surface-hydroxylated (0001) α-Al2O3 (areal density of bridging OH = 15.3 nm⁻²), C atom (bonded to N and 3 C) of intact adsorbed Ta(NtBu)(NMe2)3, adsorbed at a surface density of 0.73 × 10¹⁴ per cm² by HSE06 ΔSCF on r2SCAN+rVV10 geometries (remark: its lab check passed, but had no case like this) => core-level C 1s binding energy (from the vacuum level of the adsorbate-free surface, calibrated to one measured line) 290.01 eV
fluorinated monoclinic HfO2(001) surface with 7.6 bridging F atoms per nm², C atom (bonded to H and 2 C) of intact adsorbed acetylacetone (enol), adsorbed at a surface density of 0.95 × 10¹⁴ per cm² by HSE06 ΔSCF on r2SCAN+rVV10 geometries (remark: its lab check passed, but had no case like this; one of several forms of this termination; the surface is metastable, as it has a lower form) => core-level C 1s binding energy (from the vacuum level of the adsorbate-free surface, calibrated to one measured line) 290.82 eV
α-cristobalite SiO2(101) with 4.9 single silanols per nm², C atom (in C4H10AlO3; bonded to 2 H, O and C) of the adsorbed product of the step O-AlEt2* + O3 → O-AlEt(CH2CH2-OOOH)* (earlier: AlEt3 monomer binds at O-H and loses Et as C2H6), coverage 0.61 per nm² by r2SCAN ΔSCF on r2SCAN+rVV10 geometries (remark: its lab check passed, but had no case like this; the product may have lower forms) => core-level C 1s binding energy (from the vacuum level of the adsorbate-free surface, calibrated to one measured line) 291.58 eV